First-principles data

Crystal & Case & Method & Remark & Result \\
\hline
solid Ba(diglyme)2(C2H12B2N)2 (C2H12B2N has SMILES [BH3-][N+]([BH3-])(C)C) & molecular crystal, space group P21/c, 4 formula units per primitive cell & rev-vdW-DF2 & this method missed its lab check on differences between like compounds; this functional's sublimation energies depend on the pseudopotentials & energy of sublimation in the static-lattice approximation 187.8 kJ mol⁻¹; enthalpy of sublimation at 298 K, estimated as the static sublimation energy minus 2RT 182.8 kJ mol⁻¹; crystal dissociation energy into unrelaxed monomers 213.2 kJ mol⁻¹; energy of the gas-phase optimised molecule relative to the isolated molecule in its crystal conformation -25.4 kJ mol⁻¹ \\
solid Mn(C5H4I)(CO)3 (C5H4I has SMILES Ic1cc[cH-]c1) & molecular crystal, space group P212121, 4 formula units per primitive cell & rev-vdW-DF2 & this method missed its lab check on differences between like compounds; this functional's sublimation energies depend on the pseudopotentials & energy of sublimation in the static-lattice approximation 93.7 kJ mol⁻¹; latent heat of sublimation at 298 K 88.5 kJ mol⁻¹; crystal dissociation energy into unrelaxed monomers 97.3 kJ mol⁻¹; energy of the gas-phase optimised molecule relative to the isolated molecule in its crystal conformation -3.7 kJ mol⁻¹ \\
sublimation 1/2 In2(C4H11OSi)2(CH2SiMe3)4(s) → InC12H33OSi3(g) (C4H11OSi has SMILES C[Si](C)(C)C[O-], CH2SiMe3 has SMILES C[Si](C)(C)[CH2-]) & molecular crystal, space group P-1, 2 formula units per primitive cell, hypothetical packing copied from the Ga analogue & PBE0-D4//rev-vdW-DF2 & the same calculation in rev-vdW-DF2 missed its lab check on differences between like compounds & energy of sublimation in the static-lattice approximation 183.3 kJ mol⁻¹; latent heat of sublimation at 298 K 178.5 kJ mol⁻¹ \\
sublimation Ti2(thd)2(OiPr)6(s) → Ti2(thd)2(OiPr)6(g) & molecular crystal, space group P-1, 1 formula unit per primitive cell, hypothetical packing copied from the Hf analogue, an ordered model of a disordered crystal & rev-vdW-DF2 & this method missed its lab check on differences between like compounds; this functional's sublimation energies depend on the pseudopotentials & energy of sublimation in the static-lattice approximation 203.4 kJ mol⁻¹; latent heat of sublimation at 298 K 201.5 kJ mol⁻¹; crystal dissociation energy into unrelaxed monomers 209.9 kJ mol⁻¹; energy of the gas-phase optimised molecule relative to the isolated molecule in its crystal conformation -6.5 kJ mol⁻¹ \\
solid W(C5H5)(allyl)(CO)2 & molecular crystal, space group P21/c, 8 formula units per primitive cell, hypothetical packing copied from the Cr analogue, an ordered model of a disordered crystal & PBE0-D4//rev-vdW-DF2 & the same calculation in rev-vdW-DF2 missed its lab check on differences between like compounds & energy of sublimation in the static-lattice approximation 93.1 kJ mol⁻¹; enthalpy of sublimation at 298 K, estimated as the static sublimation energy minus 2RT 88.2 kJ mol⁻¹; DFT-D4 dispersion term in the electronic sublimation energy 88.3 kJ mol⁻¹ \\
the sublimation 1/2 Zn2(C17H32N3)2(Et)2(s) → ZnC19H37N3(g) (C17H32N3 has SMILES CCN(CC)C(=NC1CCCCC1)[N-]C1CCCCC1) & molecular crystal, space group P-1 & PBE0-D4//rev-vdW-DF2 & the same calculation in rev-vdW-DF2 missed its lab check on differences between like compounds & energy of sublimation in the static-lattice approximation 145.6 kJ mol⁻¹; latent heat of sublimation at 298 K 142.3 kJ mol⁻¹ \\
the sublimation 1/2 Cr2(C11H19N2)4(s) → CrC22H38N4(g) (C11H19N2 has SMILES CC(C)(C)c1cc(C(C)(C)C)[n-]n1) & molecular crystal, space group P2/c, 4 formula units per primitive cell & r2SCAN+rVV10//rev-vdW-DF2 & the same calculation in rev-vdW-DF2 missed its lab check on differences between like compounds; the crystal's bond lengths may be wrong, to judge by measurements & energy of sublimation in the static-lattice approximation 228.1 kJ mol⁻¹; enthalpy of sublimation at 298 K, estimated as the static sublimation energy minus 2RT 223.1 kJ mol⁻¹ \\
solid Cr(C5H5)(CO)3H & molecular crystal, space group P21/c, 4 formula units per primitive cell & r2SCAN-D4//rev-vdW-DF2 & the same calculation in rev-vdW-DF2 missed its lab check on differences between like compounds & energy of sublimation in the static-lattice approximation 81.4 kJ mol⁻¹; latent heat of sublimation at 298 K 76.8 kJ mol⁻¹; DFT-D4 dispersion term in the electronic sublimation energy 46.2 kJ mol⁻¹ \\
solid Ti(C11H21Si2)2(NH2) (C11H21Si2 has SMILES C[Si](C)(C)c1cc[c-]([Si](C)(C)C)c1) & molecular crystal, space group P21/c, 4 formula units per primitive cell & rev-vdW-DF2 & this method missed its lab check on differences between like compounds; this functional's sublimation energies depend on the pseudopotentials & energy of sublimation in the static-lattice approximation 152.4 kJ mol⁻¹; enthalpy of sublimation at 298 K, estimated as the static sublimation energy minus 2RT 147.5 kJ mol⁻¹; crystal dissociation energy into unrelaxed monomers 160.1 kJ mol⁻¹; energy of the gas-phase optimised molecule relative to the isolated molecule in its crystal conformation -7.7 kJ mol⁻¹ \\
solid Ta(C5H15N2Si)(NtBu)(NMe2)2 (C5H15N2Si has SMILES CN(C)[N-][Si](C)(C)C) & molecular crystal, space group P21/c, 8 formula units per primitive cell & PBE0-D4//rev-vdW-DF2 & the same calculation in rev-vdW-DF2 missed its lab check on differences between like compounds & energy of sublimation in the static-lattice approximation 95.3 kJ mol⁻¹; enthalpy of sublimation at 298 K, estimated as the static sublimation energy minus 2RT 90.4 kJ mol⁻¹; DFT-D4 dispersion term in the electronic sublimation energy 110.8 kJ mol⁻¹ \\
solid V(C11H16N)2 (C11H16N has SMILES CN1CCC(c2ccc[cH-]2)CC1) & molecular crystal, space group P-1, 2 formula units per primitive cell & r2SCAN+rVV10//rev-vdW-DF2 & the same calculation in rev-vdW-DF2 missed its lab check on differences between like compounds & energy of sublimation in the static-lattice approximation 164.5 kJ mol⁻¹; enthalpy of sublimation at 298 K, estimated as the static sublimation energy minus 2RT 159.5 kJ mol⁻¹ \\
the sublimation 1/4 Cu4(O2CCF3)4(s) → CuC2F3O2(g) & molecular crystal, space group P21/c, 4 formula units per primitive cell, an ordered model of a disordered crystal & r2SCAN-D4//rev-vdW-DF2 & the same calculation in rev-vdW-DF2 missed its lab check on differences between like compounds & energy of sublimation in the static-lattice approximation 283.7 kJ mol⁻¹; enthalpy of sublimation at 298 K, estimated as the static sublimation energy minus 2RT 278.8 kJ mol⁻¹ \\
solid Pd(C11H5F6N2)(acac) (C11H5F6N2 has SMILES FC(F)(F)c1cc(C(F)(F)F)c(-c2ccccn2)[n-]1) & molecular crystal, space group P-1, 2 formula units per primitive cell & PBE0-D4//rev-vdW-DF2 & the same calculation in rev-vdW-DF2 missed its lab check on differences between like compounds & energy of sublimation in the static-lattice approximation 143.7 kJ mol⁻¹; latent heat of sublimation at 298 K 138.7 kJ mol⁻¹; DFT-D4 dispersion term in the electronic sublimation energy 147.7 kJ mol⁻¹ \\